DFT results

* a-WO3 with 4.1 OH/nm² (W native oxide model), H2 adsorbed on a full inhibitor layer of (dimethylamino)trimethylsilane (bound by SiMe3(NMe2) + H* → SiC3H9* + C2H7N; 2.7 per nm²), 1.46 nm² cell: HSE06-D3(BJ)//r²SCAN+rVV10 (remark: r2SCAN+rVV10 missed its lab check on layers' densities and losses; one patch of a glass that a learned potential made) molecular adsorption energy (negative if bound) -0.09 eV
* gas-phase reaction Rh(acac)(COD) + SiH2Cl2 → RhH(SiHCl2)(acac)(COD), acac: acetylacetonate, cod: 1,5-cyclooctadiene: ωB97M-V//ωB97X-D3(BJ) (remark: this method missed its lab check on transition metals' reaction enthalpies) reaction enthalpy at 298 K -29.2 kJ/mol, Gibbs energy of reaction at 100 °C and 1 bar 36.4 kJ/mol, Gibbs energy of reaction at 200 °C and 1 bar 54.8 kJ/mol, Gibbs energy of reaction at 300 °C and 1 bar 73.1 kJ/mol, Gibbs energy of reaction at 400 °C and 1 bar 91.3 kJ/mol
* clean TiN (100) facet, reaction [C2H3O2]* + WCl5 → Cl* + [C2H3O2]WCl4* at a full inhibitor layer of acetic acid (bound by AcOH → C2H3O2* + ½ H2; 5.6 per nm²), 1.78 nm² cell, gas at 10 Pa: transition-state theory on r²SCAN+rVV10 (remark: not checked against measurements; an unconfirmed saddle; each molecule is taken to wait as the bound ion; in the adsorbed product the ligand only bridges to the surface; the adsorbed precursor is ionized, so this holds only at about one per cell; the product can fall back, so it assumes a further step that takes 1 s; with estimated vibrations) log10 of the net rate per site in s⁻¹, ignoring competing reactions (250 °C) -7.5, log10 of the net rate per site in s⁻¹, ignoring competing reactions (400 °C) -9.1, log10 of the net rate per site in s⁻¹, ignoring competing reactions (550 °C) -10.1
* MoCl5 adsorbed on amorphous Si2N2O with 1.7 NH2, 3.4 OH and 3.4 NH per nm², coverage 0.85 per nm², intact: r²SCAN+rVV10 (remark: one small patch, and a learned potential made the glass; the surface is metastable, as it has a lower form; a bond of the surface opens) deformation energy of the surface 3.89 eV, deformation energy of the adsorbate 1.61 eV, interaction energy of the deformed adsorbate and surface -6.97 eV, nonlocal dispersion term of the adsorption energy -0.50 eV, zero-point energy change on adsorption 0.02 eV, highest harmonic wavenumber of the adsorbate 392 cm-1
* gas-phase ion-pair formation e⁻ + tBuCOOH → (CH3)3CCO2⁺ (as loosely held pieces) + H⁻ + e⁻, parent molecule: pivalic acid: ωB97M-V//ωB97X-D3(BJ) (remark: not checked against measurements) thermochemical threshold energy at 0 K 9.45 eV
* gas-phase dissociative ionization e⁻ + MoO2Cl(NMe2) → MoO2(NMe2)⁺ + Cl + 2 e⁻: B2GP-PLYP-D3(BJ)//ωB97X-D3(BJ) (remark: not checked against measurements) thermochemical threshold energy at 0 K 12.17 eV
* clean Si(111)-2×2 with adatoms, band of the umbrella of BH3 bonded to Si (one mode per cell) at the reacting site after the step B2H6(g) → BH3* + BH3(g) (at an adatom and the nearest rest atom (bare Si and bare Si)), 1.5 nm² cell: PBEsol (remark: not checked against measurements; the product may have lower forms) infrared intensity (per cell, field normal to the surface) 31 km/mol
* the gas-phase reaction [SiCl2]2 → 2 SiCl2: a collision-limit estimate on CCSD(T)//PBE0-D3(BJ) (remark: not checked against measurements) log10 of an upper bound on the high-pressure rate constant in s⁻¹ (200 °C) 7.9, log10 of an upper bound on the high-pressure rate constant in s⁻¹ (300 °C) 9.6, log10 of an upper bound on the high-pressure rate constant in s⁻¹ (400 °C) 10.8
* amorphous In-Ga-Zn oxide (In:Ga:Zn = 10:1:1), O atom (bonded to 3 In; to 4 In without the defect; 3.66 Å from the defect) at an O vacancy (charge 0; the missing O was bonded to 4 In; nearest metals In at 1.7 Å, In at 2.3 Å, In at 2.6 Å, In at 2.7 Å and Ga at 3.4 Å): LAK on r²SCAN geometries (remark: such values missed their lab check; a learned potential made the glass; it may ionize in a larger cell) quadrupole coupling C_Q of ¹⁷O -2.98 MHz
* 4H-SiC, complex formed by a nitrogen-on-carbon substitution and an oxygen interstitial, 4H polytype, charge -1, on the C site with 4 Si at 1.89 Å, atom: N with 4 Si at 1.76 to 2.07 Å and 1 O at 2.23 Å, part of the defect: HSE06 ΔSCF on r²SCAN geometries (remark: such values missed their lab check) core-level N 1s binding-energy shift (relative to N on C's site at charge +1) -2.04 eV
* gas-phase reaction Ti(C5Me5)(NMe2)3 → Ti(C5Me5)H(NMe2)2 + MeN=CH2: ωB97M-V//PBE0-D3(BJ) (remark: not checked against measurements) activation enthalpy at 298 K (one step) 200.4 kJ/mol, Gibbs energy of activation at 298 K and 1 bar (one step) 206 kJ/mol, Gibbs energy of activation at 500 K and 1 bar (one step) 209 kJ/mol, Gibbs energy of activation at 700 K and 1 bar (one step) 211 kJ/mol
* P at the Σ7 (321)[-111] symmetric tilt grain boundary in bcc Mo, substituting for Mo, 5.38 solute atoms per nm²: PBEsol + Landauer transport (remark: the same calculation in r2SCAN missed its lab check on pure metals' clean boundaries; the solute changed the boundary's structure; may not be converged) specific resistance added to the clean boundary's 0.276 fΩ m², specific resistance 1.01 fΩ m², mean electron reflection probability 55.6 %, Landauer conductance per area 0.5476 ×10¹⁵ S/m²
* wurtzite-type GaN with scandium on 41.7% of the cation sites, filling adjoining basal planes sequentially, stress-free, Ga28Sc20N48 cell, single domain: LDA (remark: not checked against measurements) elastic constant C11 282 GPa, elastic constant C12 128 GPa, elastic constant C13 125 GPa, elastic constant C33 266 GPa, elastic constant C44 58 GPa
* m-HfO2(001) surface hydroxylated with 7.6 bridge-bonded OH per nm², reaction O-H* + O-HfCl3* → (O)2HfCl2* + HCl (later ligand exchange; following O-H* + HfCl4 → O-HfCl3* + HCl; the grafted Hf is bonded to two O and one OH of the surface; one surface proton has also moved), 1.06 nm² cell: RPBE//r²SCAN+rVV10 (remark: not checked against measurements) reaction energy (to the separated products, at the best site found) 0.94 eV
* isolated Sb⁰–Lu⁰ atom pair, lowest electronic state found, relative to the separate atoms: scalar-relativistic ωB97M-V (remark: not checked against measurements) interaction energy (0.4 Å apart) 8019.3 eV, interaction energy (0.45 Å apart) 5511.1 eV, interaction energy (0.5 Å apart) 3898.9 eV, interaction energy (0.6 Å apart) 2108.7 eV, interaction energy (0.7 Å apart) 1206.1 eV, interaction energy (0.8 Å apart) 709.7 eV
* single Hf vacancy in a freestanding 1T-HfSe2 monolayer: HSE06 (remark: depends on the cell's size; not checked against measurements) formation energy when neutral (from hcp Hf) 6.58 eV, formation energy when neutral (Hf-rich) 6.58 eV, formation energy when neutral (Se-rich) 1.93 eV